Calculated properties

We ran HSE03 on a substitutional Cl impurity at the O site (Cl<sub>O</sub>) (site 4 of 8) in monoclinic NbO<sub>8</sub>V<sub>2</sub>W in Cm (1 of 24 replaced) and found that its net spin moment of the cell is 16 μB and its largest spin moment on one atom is 2.046 μB.
When a substitutional N impurity at the O site (NO) (4-fold site) in orthorhombic Ca<sub>2</sub>O<sub>4</sub>Pt in Cmmm (1 of 16 replaced) is calculated with Hartree-Fock, the net spin moment of the cell is 1 μB and the largest spin moment on one atom is 0.919 μB.
When a neutral Ce interstitial in ceria (CeO2) in Fm-3m (24-atom cell) is calculated with PBEsol+SOC (remark: doubtful: the moment doesn't fit the electron count, so bands are partly filled on this k-mesh), the net spin moment of the cell is 3.708 μB, the largest spin moment on one atom is 0.784 μB and the largest orbital moment on one atom, in size is 0.373 μB.
We ran r2SCAN+D3(BJ) on a substitutional Bi impurity at the Se site (BiSe) (site 3 of 4) in triclinic ordered GaTe<sub>0.375</sub>Se<sub>0.5</sub>S<sub>0.125</sub> in P1 (1 of 8 replaced) (remark: doubtful: the moment doesn't fit the electron count, so bands are partly filled on this k-mesh) and found that its net spin moment of the cell is 0.534 μB and its largest spin moment on one atom is 0.132 μB.
When Ta substituting for Hf (site 4 of 4) in Hf4ZrS2Se8 in P3m1 (1 in 12) is calculated with rVV10 (remark: doubtful: the moment doesn't fit the electron count, so bands are partly filled on this k-mesh), the net spin moment of the cell is 0.578 μB and the largest spin moment on one atom is 0.216 μB.
We ran DFT (PBEsol) on In substituting for Ge in BeCdGeO4 in I-4 (1 in 5) and found that its net spin moment of the cell is 1 μB and its largest spin moment on one atom is 0.142 μB.
When a neutral Sc vacancy defect (VSc) in tetragonal ordered Sc<sub>0.25</sub>Ga<sub>0.5</sub>Al<sub>0.25</sub>N in P-4m2 (periodic cell with 32 atoms) is calculated with AM05 (remark: doubtful: the moment doesn't fit the electron count, so bands are partly filled on this k-mesh), the net spin moment of the cell is 0.878 μB and the largest spin moment on one atom is 0.187 μB.
When a substitutional vanadium impurity at the Ge site (site 1 of 2) in orthorhombic GeS<sub>2</sub> in Fdd2 (1 of 12 replaced) is calculated with vdW-DF-C09, the net spin moment of the cell is 1 μB and the largest spin moment on one atom is 0.882 μB.
We ran hybrid DFT (HSE06) on neutral N in an interstitial position (N<sub>i</sub>) in trigonal F<sub>6</sub>HfLi<sub>2</sub> in P-31m (periodic cell with 27 atoms) (remark: doubtful: a missing or small moment may come from starting with too little spin, or none) and found that its net spin moment of the cell is 1 μB and its largest spin moment on one atom is 0.484 μB.
When Ru substituting for V in scheelite-type YVO4 in I41/a (1 in 4) is calculated with rMS-RPBEl, the net spin moment of the cell is 0.999 μB and the largest spin moment on one atom is 0.602 μB.
When a substitutional Rh impurity at the Fe site (RhFe) (site 2 of 2) in orthorhombic FeSi<sub>2</sub> in Cmce (1 of 8 replaced) is calculated with DFT (r2SCAN), the net spin moment of the cell is 1 μB and the largest spin moment on one atom is 0.558 μB.
When a substitutional Re impurity at the Cu site (ReCu) in triclinic CuO<sub>4</sub>W (1 of 4 replaced) is calculated with LDA+U (remark: not the ground state; doubtful: the moment doesn't fit the electron count, so bands are partly filled on this k-mesh), the net spin moment of the cell is 3.405 μB and the largest spin moment on one atom is 1.683 μB.
When a neutral O vacancy defect (VO) (site 1 of 3) in monoclinic BaCoO<sub>5</sub>Ru in C2/c (periodic cell with 32 atoms) is calculated with DFT (r2SCAN) (remark: doubtful), the net spin moment of the cell is 3.998 μB and the largest spin moment on one atom is 2.682 μB.
When Re substituting for Se (site 1 of 2) in ε-InSe in P-6m2 (1 in 16) is calculated with r2SCAN+rVV10, the net spin moment of the cell is 3 μB and the largest spin moment on one atom is 2.523 μB.
We ran hybrid DFT (HSE06) on a neutral Si-on-Br antisite in a sheet of Ac2SiBr2 (35-atom cell) (remark: doubtful) and found that its net spin moment of the cell is 1 μB.
When a substitutional Fe impurity at the Co site (FeCo) in tetragonal Co<sub>2</sub>IrNb in P4/mmm (1 of 16 replaced) is calculated with DFT (PBEsol) (remark: doubtful), the net spin moment of the cell is 0.854 μB.
When a neutral Si vacancy in MnAlSi in Pnma (24-atom cell) is calculated with DFT (r2SCAN), the net spin moment of the cell is 4 μB and the largest spin moment on one atom is 1.736 μB.
We ran DFT (r2SCAN) on K substituting for Ca in titanite-type CaGe2O5 in C2/c (1 in 4) and found that its net spin moment of the cell is 1 μB and its largest spin moment on one atom is 0.704 μB.
We ran r2SCAN+rVV10 on a substitutional Zn impurity at the Cr site (ZnCr) in rhombohedral CrH<sub>6</sub>Na<sub>3</sub> in R-3 (1 of 7 replaced) and found that its net spin moment of the cell is 19 μB and its largest spin moment on one atom is 2.280 μB.
When a substitutional Br impurity at the S site (BrS) in tetragonal PSU in P4/nmm (12.5% Br-doped) is calculated with hybrid DFT (HSE06), the net spin moment of the cell is 18.25 μB and the largest spin moment on one atom is 2.023 μB.
When a substitutional Se impurity at the Cl site (SeCl) (1-fold site) in diaboleite (Cl<sub>2</sub>CuH<sub>4</sub>O<sub>4</sub>Pb<sub>2</sub>) (1 of 4 replaced) is calculated with WC, the net spin moment of the cell is 3 μB and the largest spin moment on one atom is 0.705 μB.
We ran LDA+U on Se substituting for O (site 1 of 2) in Ni2InTaO6 in R3 (1 in 24) and found that its net spin moment of the cell is 0.000 μB and its largest spin moment on one atom is 1.742 μB.
When a substitutional N impurity at the O site (NO) in rhombohedral B<sub>2</sub>GaLuO<sub>6</sub> in R-3 (8.33% N-doped) is calculated with r2SCAN+rVV10, the net spin moment of the cell is 1 μB and the largest spin moment on one atom is 0.504 μB.
When a substitutional Ba impurity at the Y site (BaY) in hexagonal H<sub>3</sub>O<sub>3</sub>Y (1 of 4 replaced) is calculated with DFT (PBEsol) (remark: doubtful: the moment doesn't fit the electron count, so bands are partly filled on this k-mesh), the net spin moment of the cell is 0.709 μB and the largest spin moment on one atom is 0.029 μB.
When a neutral H vacancy defect (VH) (site 2 of 5) in triclinic F<sub>4</sub>H<sub>5</sub>InNO in P-1 (periodic cell with 24 atoms) is calculated with PBEsol+D3(BJ), the net spin moment of the cell is 1 μB and the largest spin moment on one atom is 0.512 μB.
We ran DFT (PBEsol) on a substitutional As impurity at the Se site (AsSe) in orthorhombic Bi<sub>2</sub>S<sub>2</sub>Se in Immm (11.1% As-doped) and found that its net spin moment of the cell is 0.997 μB and its largest spin moment on one atom is 0.365 μB.
When In substituting for Hf in SrCaHf2O6 in Imm2 (1 in 6) is calculated with r2SCAN+rVV10, the net spin moment of the cell is 1 μB and the largest spin moment on one atom is 0.143 μB.
We ran DFT (PBEsol) on Cs substituting for K in K2AuMnBr6 in P-1 (1 in 6) and found that its net spin moment of the cell is 12 μB and its largest spin moment on one atom is 3.709 μB.
We ran DFT (r2SCAN) on a substitutional Ga impurity at the C site (GaC) (site 1 of 2) in triclinic C<sub>4</sub>K<sub>3</sub>N<sub>4</sub>O<sub>2</sub>Re in P-1 (1 of 8 replaced) and found that its net spin moment of the cell is 1 μB and its largest spin moment on one atom is 0.657 μB.
When a neutral Br vacancy (next to 1 Pt) in Cs2PtHgBr6 in I4/mmm (30-atom cell) is calculated with DFT (PBEsol) (remark: doubtful: the moment doesn't fit the electron count, so bands are partly filled on this k-mesh), the net spin moment of the cell is 0.561 μB and the largest spin moment on one atom is 0.192 μB.
When a substitutional Zn impurity at the Cu site (ZnCu) in monoclinic CuFHO in P2<sub>1</sub>/c (1 of 8 replaced) is calculated with DFT (r2SCAN), the net spin moment of the cell is 1 μB and the largest spin moment on one atom is 0.725 μB.
We ran r2SCAN+rVV10 on a neutral Cl vacancy defect (VCl) (site 2 of 2) in orthorhombic Cl<sub>3</sub>K<sub>2</sub>Tl in Immm (periodic cell with 30 atoms) and found that its net spin moment of the cell is 1 μB and its largest spin moment on one atom is 0.139 μB.